Simulation summary

Q: What does CHGNet 0.3.0 (machine-learned potential) give for monoclinic ordered ZnTe0.75S0.25 (Cm, monoclinic) (+3% uniaxial strain along [010])?
A: The cell volume per atom is 27.7 Å³/atom.

Task: estimate the HSE06 result for TiSiO4 (Cmmm) (+0.8% biaxial strain in the (010) plane).
Answer: calculated energy gap 2.60 eV

Task: estimate the r2SCAN result for rhombohedral BiSe3 (R3m, rhombohedral) (remark: doubtful: it includes the strain energy of another functional's geometry).
Answer: formation energy 0.16 eV per atom

Task: estimate the PBE0 result for monoclinic BiSbTe3 (Cc, monoclinic).
Answer: calculated energy gap 1.20 eV

Task: estimate the PBE result for trigonal PbSn2SeTe2 (P3m1, trigonal).
Answer: cell volume per atom 32.1 Å³/atom

Q: What does PBEsol give for GaP (R-3m)?
A: The a-axis lattice constant is 3.827 Å, the cell parameter along the c axis is 19.07 Å, the crystal density is 4.148 g cm⁻³, the mean nearest-neighbour distance is 2.286 Å, the shortest P–neighbor distance in the first coordination shell is 2.203 Å and the maximum first-shell bond length around phosphorus is 2.368 Å.
As measured, GaP (cubic, F-43m) has a density of 4.1 g/cm³ (293 K).

Task: estimate the PW91 result for tetragonal ordered Cd0.5Hg0.5S (P-4m2, tetragonal).
Answer: calculated direct gap Eg,dir 0.202 eV

Task: estimate the PBEsol result for tetragonal PbLa2S4 (I-42d, tetragonal) (-1.6% biaxial strain in the (110) plane).
Answer: a-axis lattice constant 8.693 Å, cell parameter along the c axis 8.506 Å, crystal density 6.341 g cm⁻³, mean nearest-neighbour distance 2.873 Å, shortest La–neighbor distance in the first coordination shell 2.850 Å and maximum first-shell bond length around lanthanum 3.193 Å